DFT results

Task: estimate the r²SCAN+rVV10 result for a surface Ti atom (bonded to 7 Si, and to N of the adsorbate; level with the adsorbate-free surface's top heavy atom) beside intact adsorbed NH2 on bare C54-TiSi2(001) (coverage 0.64 per nm²) (remark: the thin slab distorts; the surface is metastable, as it has a lower form).
Answer: Ti-Si bond length (min) 2.57 Å, maximum Ti–Si bond length 2.91 Å and bond length between surface Ti and adsorbate N 2.25 Å